DFT results

isolated slab with 2 metal-atom layers built from bulk ferroelectric Pca21 HfO2 in the (001) orientation, polar axis along c, 2 H2O adsorbed on each surface per 26 Å² cell; r2SCAN+rVV10 (remark: not checked against measurements); parent-crystal ΔE vs. bulk monoclinic (P21/c) 44.8 meV per cation